Sc<sub>8</sub>Si<sub>3</sub>C<sub>3</sub> (C2) was studied in PBEsol (remark: doubtful: the cell and its end members may not have kept one structure), where its energy of mixing ΔE<sub>mix</sub> (reference states: Sc<sub>4</sub>C<sub>3</sub> and Sc<sub>4</sub>Si<sub>3</sub>, both in space group I-43d) equals 133.7 meV per atom.